Computed values

Within HSE06 hybrid DFT, a Ge atom occupying an Al lattice site in wurtzite aluminium nitride (spin state with total moment 1 μB for defect charge 0 and 0 μB for defect charge -1) (remark: one charge is never the lowest (negative U)) is found to have a mass-weighted atomic displacement between the relaxed 0 and -1 charge states of 4.08 amu^½ Å and a maximum displacement of any atom between the q = 0 and q = -1 geometries of 0.76 Å. Within rev-vdW-DF2//r2SCAN+rVV10, the reaction O-H* + MoO2Cl2 → O-MoO2Cl* + HCl at a full inhibitor layer of 3-hexyne (bound by hexyne + H* → C6H11*; 2.7 per nm²) on amorphous MoO₃ surface bearing 4.1 OH groups per square nanometer, a model of the native oxide on Mo metal (surface cell area 1.46 nm²) (remark: not checked against measurements; one patch of a glass that a learned potential made; the separated products may be too high) is found to have an E(separated products) − E(separated reactants) of 0.62 eV. Mo(211) was studied in r2SCAN+rVV10 (remark: the slab's magnetism may be an artefact), where its electron work function equals 4.2 eV. Within rev-vdW-DF2, the reaction HCO* → CH* + O* on Si-terminated PtSi(011) (axes b < a < c) (remark: not checked against measurements; the surface itself rearranges) is found to have a reaction energy E_rxn, non-interacting separate adsorbates of 0.17 eV. Interstitial C in monoclinic HfO2 (space group P21/c) (charge +2, C1 symmetry) was studied in r2SCAN meta-GGA, where its mean C–O distance (defect C to 2 O neighbours) equals 1.321 Å and its net integrated spin magnetization equals 0 Bohr magnetons. Within scalar-relativistic r2SCAN, the Mg–Rb pair (neutral atoms, isolated) (lowest potential curve found, separated-atom asymptote set to zero) (remark: not checked against measurements) is found to have a potential energy of interaction with the atoms 0.2 Å apart of 8466.1 eV, a potential energy of interaction with the atoms 0.25 Å apart of 5298.9 eV, a potential energy of interaction with the atoms 0.3 Å apart of 3462.8 eV, a potential energy of interaction with the atoms 0.35 Å apart of 2360.8 eV, a potential energy of interaction with the atoms 0.4 Å apart of 1678.2 eV and a potential energy of interaction with the atoms 0.45 Å apart of 1237.6 eV. Within HSE06 on r2SCAN geometries, an H atom (neighbours Ga at 1.59 Å (which has 3 O), Zn at 1.84 Å (4 O); nearest O at 2.50 and 2.75 Å) at an O vacancy holding one H (charge 0; as H on metal; the missing O was bonded to 1 In, 1 Ga and 1 Zn; nearest metals Ga at 1.8 Å, Zn at 2.1 Å, In at 2.5 Å, Zn at 2.7 Å and Zn at 3.2 Å) in a-InGaZnO₄ (remark: not checked against measurements; a learned potential made the glass; it may ionize in a larger cell; this form is never the stable one in HSE06) is found to have an isotropic hyperfine constant A_iso of ¹H of 11.6 MHz, a smallest-magnitude eigenvalue of the ¹H hyperfine matrix of 8.1 MHz, a ¹H A-tensor principal value (middle by absolute value) of 8.9 MHz and an A_max(¹H) (hyperfine principal value of largest magnitude) of 17.8 MHz. the gas-phase reaction C6H6 → cyclo[CCCHCHCHCH] + H2 was studied in r2SCAN-D4//PBE0-D3(BJ) (remark: not checked against measurements), where its 298 K enthalpy of reaction equals 393.0 kJ/mol. Within r2SCAN + transition-state theory, amorphous indium gallium oxide (In:Ga = 1:2 in atomic ratio) with interstitial hydrogen (sample #2, 180 atoms) (remark: a learned potential made the glass; the activation energy is too high, to judge by measurements) is found to have a lg(D / cm² s⁻¹) at 100 °C, Fermi level at E_C, with trapping at charge -1 of -18.5, a lg(D / cm² s⁻¹) at 200 °C, Fermi level at E_C, with trapping at charge -1 of -14.9, a lg(D / cm² s⁻¹) at 300 °C, Fermi level at E_C, with trapping at charge -1 of -12.6 and a lg(D / cm² s⁻¹) at 400 °C, Fermi level at E_C, with trapping at charge -1 of -10.9. Within transition-state theory on r2SCAN+rVV10, the etch step (*CH2)2(*O)SiF + HF(g) → (*CH2)(*O)SiF2 + *CH3 (HF breaking the Si-C back bond; CH2 in place of two of the site's O neighbours) on hydroxylated low-cristobalite SiO₂(101) with 4.9 non-geminal silanols per nm² (1.63 nm² supercell) (remark: this method missed its lab check on barriers) is found to have a log10 of the rate per empty site in s⁻¹ for gas-phase reactant at 1 Torr crossing the barrier at 250 °C of -11.4, a log10 of the rate per empty site in s⁻¹ for gas-phase reactant at 1 Torr crossing the barrier at 600 °C of -5.8, a base-10 logarithm of the forward rate constant in s⁻¹ at 25 °C, with the adsorbed state as the initial state of -22.8, a base-10 logarithm of the forward rate constant in s⁻¹ at 250 °C, with the adsorbed state as the initial state of -7.8 and a base-10 logarithm of the forward rate constant in s⁻¹ at 600 °C, with the adsorbed state as the initial state of 0.2. Within DFT-LDA, Mg-doped rutile TiO₂ with 1 Mg replacing Ti and 1 O vacancy per 8 formula units (monodomain (110) epilayer, 0% biaxial strain, most stable arrangement identified, sp. gr. Cm, ideal rutile crystal axes a ≤ b, constant-strain conditions at 0 K) (remark: the same calculation in r2SCAN+rVV10 missed its lab check; for one orientation of the dopants; the cell is polar, so this may be a frozen ferroelectric's response; undoped rutile TiO2 comes out much too soft) is found to have an average static dielectric constant of 70.5, a total (electronic + ionic) out-of-plane dielectric constant of 65.1, a static relative permittivity along the a axis of 63.0, a b-axis static dielectric constant of 63.0 and a c-axis static dielectric constant of 85.6. The reaction HfI4 → HfI3* + I* on clean (110) surface of tungsten (surface cell area 1.13 nm²) was studied in optB88-vdW//r2SCAN+rVV10 (remark: r2SCAN+rVV10 missed its lab check on barriers), where its surface reaction barrier starting from the adsorbed state equals 0.17 eV and its transition-state energy relative to the separated reactants equals -4.47 eV. The reaction Si-O + H2 → Si-H + H-O of one molecule with one Si-O bond in borophosphosilicate glass with a 3:2:14 molar ratio of boron to phosphorus to silicon (model composition Si₂₈B₆P₄O₇₅) (single typical site: bond length 1.62 Å, Si under attack with 4 O neighbors, departing O with 2 Si neighbors and a bond angle of 136°) was studied in transition-state theory on r2SCAN+rVV10 (remark: not checked against measurements; the glass is a bond-switching model; no tunnelling or back reaction), where its log10 of the pre-exponential factor in s⁻¹ at 25 °C, including the zero-point contribution equals 11.8, its log10 of the first-order rate constant in s⁻¹ at 400 °C for a molecule adjacent to the bond equals -6.0, its reaction rate per bond at 400 °C in equilibrium with a gas reservoir at 1 bar (log10 of the value in s⁻¹) equals -12.9, its log10 of the pre-exponential factor in s⁻¹ at 400 °C, including the zero-point contribution equals 11.6, its log10 of the first-order rate constant in s⁻¹ at 900 °C for a molecule adjacent to the bond equals 1.3 and its reaction rate per bond at 900 °C in equilibrium with a gas reservoir at 1 bar (log10 of the value in s⁻¹) equals -4.6. gaseous Cr(iPr-amd)3 (iPr-amd: N,N'-diisopropylacetamidinato) was studied in PBE0-D3(BJ), where its shortest Cr–N bond distance between the central atom and a ligand equals 2.040 Å, its r_max(Cr–N), central atom to ligand equals 2.077 Å, its intrinsic atomic orbital charge on the central Cr equals 1.34 e and its net atomic charge of the central chromium atom by Bader partitioning equals 1.78 e. O-vacancy defect in a-In-Ga-Zn-O of metal composition In:Ga:Zn = 2:1:3 (atomic) (model 2 (162 atoms/cell), Fermi level at E_C, reservoir ½O₂) was studied in HSE06 (relaxed in HSE06) (remark: a learned potential made the glass; not checked against measurements; the highest saddle's energy is only estimated; corrected for the glass's own relaxation), where its ΔE_f(min) + ΔE_m(long-range) for charge state +2 equals 2.73 eV. The reaction H2O(g) → OH* + H* (dissociative adsorption; OH goes to the Si atom and H to the Ge atom) at neighbouring atoms of two dimers in one row (bare Si and bare Ge) on 2×1-reconstructed clean Si(001) (2.36 nm² supercell) was studied in rev-vdW-DF2//r2SCAN+rVV10 (remark: not checked against measurements; the path was followed in a higher electronic state), where its E_rxn (product vs. separated reactants) equals -1.63 eV. Within optB88-vdW//rev-vdW-DF2, Ti(CH3C(CH2)CH3)I3 adsorbed on Al-terminated γ-TiAl(110) (remark: the same calculation in rev-vdW-DF2 missed its lab check; some starts fell apart, so it may be short-lived) is found to have a ΔE_form (ref. Ti(s), CH₄(g), HI(g), H₂(g)) of -2.70 eV. Within r2SCAN meta-GGA, wurtzite-type ZnS with cadmium substituted on 25% of the cation sites (0 GPa, Zn₃₆Cd₁₂S₄₈ quasirandom supercell, single configuration) (remark: not checked against measurements) is found to have a c-axis longitudinal speed of sound under open-circuit conditions of 5.53 km s⁻¹. Within RPBE-D3//r2SCAN+rVV10, H2S adsorbed on bare NiO(100) (coverage 0.73 per nm², intact) (remark: not checked against measurements; no Hubbard U) is found to have an adsorption energy E_ads (negative = exothermic) of -0.63 eV. gaseous Ta(OEt)3⁻ (doublet, anion of: triethoxotantalum) was studied in ωB97X-D3(BJ) (remark: the ion is at best metastable), where its charge on the Ta atom from Hirshfeld population analysis (HPA) equals 0.07 e, its least positive Hirshfeld charge on one ethoxo ligand equals -0.39 e, its most positive Hirshfeld charge on one ethoxo ligand equals -0.34 e, its Hirshfeld spin population ρ_spin(Ta) equals 0.91, its lowest Hirshfeld spin population on one ethoxo ligand equals 0.01 and its highest Hirshfeld spin population on one ethoxo ligand equals 0.07. gaseous TeO2Cl (name: chlorodioxotellurium) was studied in r2SCAN-D4//ωB97X-D3(BJ) (remark: not checked against measurements), where its IP_vert equals 10.68 eV, its adiabatic ionization energy (rearranged cation) equals 9.59 eV, its vertical EA equals 3.95 eV and its vertical electron detachment energy of the anion equals 4.32 eV. Within PBEsol ΔSCF on r2SCAN+rVV10 geometries, a Cl atom (bonded to Ir of the surface) of reacted TaCl5 (split into Cl4Ta (on Ir and O) and Cl (on Ir)) on Ir(111), with a quarter layer of O in fcc hollows (2×2) (coverage 0.98 per nm²) (remark: its lab check passed, but had no case like this; other products may be lower) is found to have a Cl 2p3/2 binding energy (referenced to the Fermi level, calibrated to one measured line) of 196.97 eV. solid C16H48SSi8 (SMILES C[Si](C)(C)[Si]1([Si](C)(C)C)S[Si]([Si](C)(C)C)([Si](C)(C)C)[Si](C)(C)[Si]1(C)C) (molecular crystal, space group P2/c, 2 formula units per primitive cell) was studied in PBE0-D4//rev-vdW-DF2 (remark: the same calculation in rev-vdW-DF2 missed its lab check on differences between like compounds), where its sublimation energy at 0 K without ZPE equals 115.4 kJ/mol, its ΔH_subl at 298 K (est., static energy less 2RT) equals 110.4 kJ/mol and its DFT-D4 dispersion term in the electronic sublimation energy equals 141.7 kJ/mol. An In atom (bonded to 5 O at 2.07 to 2.27 Å) (the higher in coupling of 2 such) in amorphous InZnO_x (In/Zn = 5/1) (quenched structure 2, no defects) was studied in r2SCAN meta-GGA (remark: such values missed their lab check, which had only other elements; a learned potential made the glass), where its ¹¹⁵In quadrupolar coupling constant C_Q equals 278 MHz and its EFG asymmetry parameter η equals 0.06. Ti on the Cu sublattice at the Σ5 (310)[001] symmetric tilt GB of θ-phase CuAl₂ (one Cu atom replaced by solute per 0.91 nm² of GB, 1.2 Å from the boundary plane) was studied in r2SCAN meta-GGA (remark: not checked against measurements; the solute has traded sites with a host atom; the solute relaxes over 1 Å off that site), where its bulk-to-segregation-site energy difference for the solute, substitutional in bulk CuAl₂ as reference (negative = exothermic segregation) equals -0.70 eV. the reaction Ir(C2H4)2(Cp)* → Ir(cyclo[CCHCHCHCH])(C2H4)2* + H* on Al/Ir-terminated IrAl(110) was studied in harmonic transition-state theory on optB88-vdW//rev-vdW-DF2 (remark: the same calculation in rev-vdW-DF2 missed its lab check on barriers), where its lg(k_fwd/s⁻¹) at 200 °C equals 11.9, its lg(k_fwd/s⁻¹) at 300 °C equals 12.0, its lg(k_fwd/s⁻¹) at 400 °C equals 12.0, its log10 of the reverse rate constant in s⁻¹ at 300 °C, per site at unit coverages equals -3.5 and its log10 of the probability of reaction per surface impingement from the gas at 300 °C equals -0.2. Within r2SCAN-D4//ωB97X-D3(BJ), the gas-phase dissociation VCl3(OEt) → VCl2(OEt) + Cl (remark: not checked against measurements) is found to have a BDE at 0 K of 3.57 eV. Within transition-state theory with Eckart tunneling on CCSD(T)//ωB97X-D3(BJ), the gas-phase silylation reaction SiH₂Cl₂ + SiHCl₃ → SiH₂ClSiCl₃ + HCl (remark: not checked against measurements) is found to have a log₁₀ of the rate coefficient in cm³ molecule⁻¹ s⁻¹ at 100 °C in the high-pressure limit of -52.2, a log₁₀ of the rate coefficient in cm³ molecule⁻¹ s⁻¹ at 200 °C in the high-pressure limit of -44.3, a log₁₀ of the rate coefficient in cm³ molecule⁻¹ s⁻¹ at 300 °C in the high-pressure limit of -39.0 and a log₁₀ of the rate coefficient in cm³ molecule⁻¹ s⁻¹ at 400 °C in the high-pressure limit of -35.3. Within TASK, O vacancy near the amorphous HfO₂/amorphous In₃GaZn₂O₈ interface (distance to interface 1 = 4.0 Å, in a-In₃GaZn₂O₈, nearest neighbors 3 × In, 1 × Zn) (remark: one site in one model; the glass itself may hold the carrier; the defect moves or rebonds away from this site; not converged with the cell's size; a lower structure may be missing; the same calculation in HSE06 missed its lab check) is found to have a (+2/0) charge transition level above the VBM of amorphous In₃GaZn₂O₈ of 1.74 eV. Within LAK on r2SCAN geometries, an O atom (bonded to 1 In, 1 Ga and 1 Zn; 2.90 Å from the defect) at an O vacancy (charge 0; the missing O was bonded to 1 Ga and 3 Zn; nearest metals Zn at 1.5 Å, Ga at 1.5 Å, Zn at 2.0 Å, Zn at 2.3 Å and Zn at 3.4 Å) in amorphous In-Ga-Zn oxide (In:Ga:Zn = 1:3:6) (remark: such values missed their lab check; a learned potential made the glass) is found to have a ¹⁷O NMR quadrupolar coupling parameter C_Q of 5.25 MHz. The etch step *RhCl + *Cl → RhCl2(g) (the Rh is an adatom, and takes Cl from the terrace) on Rh(111) + 4.0 Cl nm⁻² (terrace) (0.99 nm² supercell) was studied in RPBE//r2SCAN+rVV10 (remark: not checked against measurements; its electronic state is in doubt; r2SCAN+rVV10's magnetism here may be an artefact), where its reaction energy to the adsorbed products, before desorption equals -0.30 eV and its reaction energy to the adsorbed product in its lowest form found equals -0.54 eV. Within DFT (PBEsol), grain-boundary Co in fcc Cu (Σ13 symmetric tilt, plane (431), axis [1̄11]) (1.02 solutes per nm² of boundary) (remark: the same calculation in r2SCAN missed its lab check; the functionals disagree on the sign) is found to have an impurity segregation energy at its preferred segregation site, relative to its preferred site in bulk copper (negative if bound) of 0.14 eV.